Calculated properties

With MACE-MPA-0 (machine-learned potential), we obtain for rhombohedral RuPt$_{2}$AgIr$_{4}$ [R$\bar{3}$m] a formation energy of 0.49 eV per atom.

Calculations on rhombohedral PtCuSn$_{6}$ [R$\bar{3}$] with PBEsol yield a formation energy of -0.12 eV per atom.

Calculations on rhombohedral HgGa$_{4}$P$_{4}$Te [R3m] with SCAN (remark: doubtful: it includes the strain energy of another functional's geometry) yield a formation energy of -0.31 eV per atom.

With LDA, we obtain for Ir8Li3HgGe4 [I4/mmm] (remark: doubtful: it includes the strain energy of another functional's geometry) a formation energy of -0.12 eV per atom.